formula	symmetry	system	method	remark	result	experiment
ZrAl$_{2}$Si$_{2}$	P-3m1	-	LAK	-	volume per atom 18.3 Å^3/atom	-
GeSi$_{10}$C	P3m1	(11-20) in-plane biaxial strain of +1.5%, no out-of-plane cell relaxation	r2SCAN	-	E(ε) − E(0) 6.271 meV atom⁻¹; half-trace of the in-plane stress tensor (compression negative) 3.513 GPa	-
TaNi2Si2	I4/mmm	-	AM05	-	electronic DOS in a window of about ±0.2 eV centered on the Fermi energy 0.490 states/eV per atom	-
IrSnS	P2$_{1}$/c	-	SOGGA11	-	computed band gap 0.61 eV	-
GdGa$_{3}$O$_{6}$	R3	uniaxial strain ε = +2.4% along [0001]	LDA+U	-	largest on-site spin moment 6.860 Bohr magnetons	-
HfTaC$_{2}$	Pmmn	-	r2SCAN+SOC	-	electronic DOS in a window of about ±0.2 eV centered on the Fermi energy 0.253 states/eV per atom	-
MoTe$_{2}$	P-6m2	+3% biaxial strain parallel to (0001)	MS-B86bl	-	computed band gap 0.78 eV	unstrained MoTe2 (phase not stated): band gap = 1.0 eV (bulk)
NiRh2Ga3	P4/mmm	on the lattice of IrRh2Ga3	r2SCAN	-	electronic DOS in a window of about ±0.2 eV centered on the Fermi energy 0.520 states/eV per atom; isotropically averaged Drude plasma energy 4.760 eV; in-plane Drude plasma frequency 4.841 eV; unscreened plasma frequency along c 4.593 eV; (ρλ)_avg over directions 11.81 10⁻¹⁶ Ω m²; basal-plane ρλ 12.21 10⁻¹⁶ Ω m²	-
InAl$_{2}$BP$_{4}$	P3m1	-	PBEsol	-	volume per atom 19.3 Å^3/atom	-
Zr$_{2}$VB$_{4}$	Immm	-2.4% biaxial strain parallel to (001)	r2SCAN+rVV10	-	volume per atom 10.7 Å^3/atom	-
BeCuGaS$_{3}$	Cm	-	mBEEF	-	computed band gap 1.80 eV	-
LaYCN$_{2}$O$_{2}$	P3m1	-	mBEEF	doubtful	orientationally averaged effective hole mass (harmonic average) 2.898 m_e	-
CaNiSi$_{2}$	R-3m	-	PBEsol	-	softest optical mode frequency at q = 0 (negative if unstable) 137.7 cm⁻¹; phonon-limited basal-plane resistivity at room temperature 11.29 μΩ·cm; phonon-limited resistivity along the c axis at room temperature 22.11 μΩ·cm; electron-phonon coupling constant λ 0.284; electron mean free path at room temperature 11.61 nm	-
TiAs$_{2}$O$_{6}$Br$_{2}$	P-3	-	SCAN0	doubtful: the cells may differ in a second way, such as a distortion that only some of them made, so their differences needn't come from the stated change	computed E$_{g}$^dir 3.772 eV	-
Al$_{4}$P$_{2}$AsSb	Amm2	-	PBEsol	doubtful	ε$_{s}$ 11.8	-
YSc2GaN4	Cmmm	-	r2SCAN	-	orientationally averaged effective hole mass (harmonic average) 0.401 m_e	-